## hydroxylated (1̄11) surface of monoclinic HfO₂, bearing 2.3 terminal and 2.3 bridging OH groups per square nanometre, reaction O-H* + SiH2(NEt2)2 → O-SiH2(NEt2)* + HNEt2 (first ligand exchange), in-plane supercell area 1.31 nm²
RPBE//r²SCAN+rVV10 results
remark: r2SCAN+rVV10 missed its lab check on barriers; a barrierless path may exist; a higher saddle may lie on the way; a lower path may exist; the by-product is still bonded; the reference surface relaxed to a lower form
reverse reaction barrier, largest minimum-to-saddle-point rise: 0.26 eV

## non-crystalline In–Ga–Zn oxide with [In]:[Ga]:[Zn] = 1:4:1, O atom (bonded to 3 Ga; 3.34 Å from the defect) at interstitial H (charge -1; as H on metal; nearest metals Ga at 1.7 Å, Zn at 1.9 Å, Ga at 2.5 Å, Ga at 2.6 Å and Ga at 3.2 Å)
HSE06 on r²SCAN geometries results
remark: such values missed their lab check; a learned potential made the glass; usually not the lowest form at this charge
¹⁷O C_Q: 6.80 MHz

## beta-SiC, Cu_Si defect, M_tot = 2 μ_B at q = +1, M_tot = 3 μ_B at q = 0
DFT-HSE06 results
remark: the spin is unsure; such barriers missed their lab check, and real ones can be far lower
Eb,p (classical, CC diagram, q = 0 before capture): 0.00 eV
ΔEb for h⁺ capture (Marcus), initial charge state 0: 0.00 eV

## monoclinic ZrO₂, Cl_O-Oᵢ pair, charge -2, spin 1/2, on the O site with 3 Zr at a mean 2.09 Å, about C1 symmetry, nucleus: O with 4 Zr at 2.13 to 2.23 Å, 2.16 Å from the atom with the most spin
r²SCAN on HSE06 geometries results
¹⁷O CQ: -0.93 MHz
atomic spin population (Voronoi partitioning): 0.035 electrons

## reaction Mo(N(CH3)2)4* → Mo(CH3NCH2)(N(CH3)2)3* + H* on Mo(321) precovered with 10.8 H per nm², slab cell with a surface area of 1.67 nm²
RPBE//rev-vdW-DF2 results
remark: the barrier may be too low, as DFT didn't follow the whole path
apparent activation barrier, referenced to the gas-phase reactant: 1.15 eV
change in transition-state energy from the clean surface, with both energies relative to the gas: 1.53 eV

## ReAl₆ (Cmcm), Reᵢ defect
DFT-r2SCAN results
remark: not checked against measurements; a lower path may exist
ΔVm (b axis): -1.9 Å3
effective attempt frequency ν* from the Vineyard formula, b direction: 2.0 THz
absolute value of the imaginary vibrational frequency of the transition state for the hop along b: 2.0 THz

## Al(N(CH3)2)3Cl adsorbed on Al-terminated D023-ZrAl3(110)
optB88-vdW//rev-vdW-DF2 results
remark: the same calculation in rev-vdW-DF2 missed its lab check
E_form (ref. Al(s), CH₄(g), NH₃(g), HCl(g), H₂(g)): 0.13 eV

## Ta₂C (P3̄m1), B trapped at a vacancy of C, B adjacent to 6 Ta
DFT-r2SCAN results
remark: rough, from a coarse k-mesh
trace of the relaxation volume tensor: 2.1 Å3

## the reaction IrF6* → IrF5* + F* on Al/Ir-terminated IrAl(110) precovered with 2.9 CH3CH(CH2)CH3 per nm², 1.02 nm² cell
optB88-vdW//rev-vdW-DF2 results
remark: the same calculation in rev-vdW-DF2 missed its lab check on clean surfaces' barriers
activation energy from the adsorbed reactant: 0.13 eV

## diamond-cubic Ge (Fd-3m), B on Ge's site next to interstitial F, at the measured lattice, charge 0, Cs symmetry, atom: the defect's F, with 1 B and 1 Ge as neighbours
DFT-r2SCAN results
Einstein frequency along the stiffest axis (all other atoms fixed): 501 cm^-1
second-highest vibrational wavenumber from the single-atom partial Hessian (all other atoms frozen): 146 cm^-1
Einstein-oscillator wavenumber ν̃_E for one atom vibrating along its axis of smallest force constant in an otherwise rigid lattice: 117 cm^-1

## transgranular (lattice) diffusion of Hf in fcc Rh
DFT-PBEsol results
remark: the same calculation in r2SCAN missed its lab check
ΔE_sub of Hf relative to the most stable Hf state there: 0.00 eV
ΔE(Hf_Rh–V_Rh) vs. the lowest-energy Hf configuration there: 1.91 eV

## the reaction Co(CO)(NO)* → Co(NO)* + CO* on Al/Co-terminated CoAl(110) precovered with 11.0 O per nm², 0.91 nm² cell
rev-vdW-DF2 results
remark: this method missed its lab check on clean surfaces' barriers; the surface itself rearranges; the layer rearranges into a higher form than its reference, and a lower one may exist; the program warned about an electronic state
reverse barrier referenced to the products adsorbed separately: 0.97 eV

## theta-Al2O3 (C2/m), Ga on Al's site next to Mg on Al's site, charge 0, spin 1/2, on the Al site with 4 O at a mean 1.77 Å and the Al site with 6 O at a mean 1.93 Å, about C1 symmetry, nucleus: O with 3 Al at 1.76 to 1.90 Å, 2.92 Å from the atom with the most spin
r²SCAN on HSE06 geometries results
remark: HSE06, which gave the structure, may spread the hole too far; in a test radical the isotropic part was over 25% off the all-electron value
¹⁷O hyperfine coupling (Axx + Ayy + Azz)/3: -9.35 MHz
¹⁷O anisotropic HFCC A_aniso (A∥ = A_iso + 2A_aniso): -9.25 MHz

## O interstitial near the m-HfO₂(001)/a-SiO₂ interface, 5.1 Å into the monoclinic HfO2 from interface 2, bonded to 3 Hf + 1 O at charge +2, bonded to 3 Hf at charge -2
DFT-r2SCAN results
remark: one site in one model; a metastable level in HSE06; not converged with the cell's size; the same calculation in HSE06 missed its lab check
height of the +2/+1 charge-state transition level above the valence band maximum of monoclinic HfO₂: 0.26 eV

## bixbyite In₂O₃, Ir_In defect, charge +3, spin 3/2, on the In site with 6 O at a mean 2.18 Å, about S6 symmetry, nucleus: O with 1 Ir at 1.93 Å and 3 In at 2.27 to 2.38 Å, 1.93 Å from the atom with the most spin, mean of 6 alike
r²SCAN on HSE06 geometries results
¹⁷O CQ: -4.39 MHz
atomic spin population (Voronoi partitioning): 0.167 electrons

## clean Si(001)-2×1, strained by −1.5% in its plane, reaction Ge (second layer) + Si (top layer) → Ge (top layer) + Si (second layer) (direct exchange between the top two layers; the two bonded atoms swap places directly, with no adatom or vacancy to help), 2.29 nm² cell
HSE06-D3(BJ)//r²SCAN+rVV10 results
remark: not checked against measurements; a bare dimer is flat rather than buckled in some state; its electronic state is in doubt
forward activation energy, maximum minimum-to-transition-state rise: 1.61 eV
reverse reaction barrier, largest minimum-to-saddle-point rise: 1.80 eV